DFT results

HfPtAl [P-62m] | r2SCAN | formation energy -1.13 eV per atom
Ta2Ti3WMo10 [Pmmm] | PBEsol | longitudinal speed of sound in a polycrystal 5.673 km/s | transverse speed of sound in a polycrystal 2.789 km/s | elastic Debye temperature 373.6 K
(11-20)-oriented Hf2GaN surface [R-3m], 4.8 Å thick layer | HSE06 | density of states within about 0.2 eV of the Fermi level 0.411 states/eV per atom
HfRh6SiP3 [P-6], neutral Vac(Rh) (11-fold site), supercell of 33 atoms | r2SCAN | mean outward shift of the defect site's first shell of neighbours -0.047 Å | largest shift of a host atom 0.613 Å